Q: What does DFT-HSE06 give for iron incorporated on the tin sublattice (Fe_{Sn}) in ordered SnSi₁.₅Ge₁.₅C (space group C2) (1 in 6)?
A: The computed ε(lowest unoccupied) − ε(highest occupied) is 0.074 eV, the M_tot per cell is 2 μ_B and the max. atomic spin moment ms is 2.841 μ_B.

Task: estimate the DFT-HSE06 result for ordered Hg₀.₂₅Zn₀.₇₅O (space group Pmn2₁).
Answer: computed ε(lowest unoccupied) − ε(highest occupied) 1.239 eV

Q: What does DD-RSH-CAM give for Mo substituting for V in Ag3VSe4 (space group Pmn21) (1 in 4)?
A: The computed ε(lowest unoccupied) − ε(highest occupied) is 0.602 eV, the M_tot per cell is 1 μ_B and the max. atomic spin moment ms is 0.768 μ_B.

Task: estimate the DFT-PBEsol result for Si substituting for Cd in Cd2SnO4 (space group Pbam) (1 in 8).
Answer: computed ε(lowest unoccupied) − ε(highest occupied) 0.000 eV

Task: estimate the DFT-r2SCAN result for ordered Cd₀.₁₂₅Hg₀.₈₇₅S₀.₃₇₅Te₀.₆₂₅ (space group P1).
Answer: computed ε(lowest unoccupied) − ε(highest occupied) 0.000 eV

Q: What does DFT (LDA) give for InGa5As6 (space group P-4m2)?
A: The computed ε(lowest unoccupied) − ε(highest occupied) is 0.000 eV.

Task: estimate the RS-DDH result for niobium incorporated on the titanium sublattice (Nb_{Ti}) in Zr₂TiSiO₈ (space group Cmm2) (1 in 4).
Answer: computed ε(lowest unoccupied) − ε(highest occupied) 2.093 eV, M_tot per cell 1 μ_B and max. atomic spin moment ms 0.455 μ_B

Q: What does DFT-HSE06 give for neutral hydrogen in an interstitial position (Hᵢ) in SnSi₆ (tin silicide) (space group C2/m) (42-atom cell)?
A: The computed ε(lowest unoccupied) − ε(highest occupied) is 0.000 eV.

Task: estimate the DFT-PBEsol result for oxygen incorporated on the arsenic sublattice (O_{As}) (site 4 of 4) in ordered Ga₀.₅Al₀.₅P₀.₂₅As₀.₇₅ (space group Cm) (1 in 12).
Answer: computed ε(lowest unoccupied) − ε(highest occupied) 0.000 eV

Task: estimate the SOGGA result for cadmium incorporated on the gallium sublattice (Cd_{Ga}) (site 1 of 3) in In₂Ga₅Sb₇ (indium gallium antimonide) (space group I-4m2) (1 in 10).
Answer: computed ε(lowest unoccupied) − ε(highest occupied) 0.000 eV

Task: estimate the PBE0 result for NaSrVF₆ (sodium strontium vanadium fluoride) (space group P312).
Answer: computed ε(lowest unoccupied) − ε(highest occupied) 4.535 eV and max. atomic spin moment ms 1.661 μ_B

Q: What does PBE0-1/3 give for a neutral missing selenium atom (v_{Se}) in KTl₂TaSe₄ (potassium thallium tantalum selenide) (space group I-42m) (32-atom cell)?
A: The computed ε(lowest unoccupied) − ε(highest occupied) is 2.166 eV.

Task: estimate the DFT (LDA) result for hydrogen incorporated on the oxygen sublattice (H_{O}) (site 1 of 3) in langasite-type Ba₃Ga₃Si₂NbO₁₄ (7.14% H).
Answer: computed ε(lowest unoccupied) − ε(highest occupied) 0.000 eV

Task: estimate the HSE06+D3(BJ) result for bismuth incorporated on the molybdenum sublattice (Bi_{Mo}) in rhombohedral MoS₂ (1 in 12).
Answer: computed ε(lowest unoccupied) − ε(highest occupied) 0.161 eV, M_tot per cell 1 μ_B and max. atomic spin moment ms 0.283 μ_B

Task: estimate the sX-LDA result for ordered W₀.₂₅Mo₀.₇₅STe (space group P-6m2).
Answer: computed ε(lowest unoccupied) − ε(highest occupied) 0.000 eV

Task: estimate the HISS result for iridium incorporated on the ruthenium sublattice (Ir_{Ru}) in Ba₂LaRuO₆ (barium lanthanum ruthenium oxide) (space group P-1) (1 in 4) (remark: not the ground state).
Answer: computed ε(lowest unoccupied) − ε(highest occupied) 2.140 eV, M_tot per cell 11 μ_B and max. atomic spin moment ms 2.010 μ_B